Calculated properties

We ran Stillinger-Weber (force field) on ZnS (P63mc) (+1.5% uniaxial strain along [0001]) and found that its ΔE vs. the undeformed cell is 0.854 meV per atom and its applied uniaxial stress (σ > 0 for tension) is 0.930 GPa.
We ran MACE-MPA-0 (machine-learned potential) on orthorhombic TaW (Cmmm, #65) (uniaxial strain ∥ [010]: -1.5%) and found that its ΔE vs. the undeformed cell is 2.943 meV per atom and its applied uniaxial stress (σ > 0 for tension) is -3.689 GPa.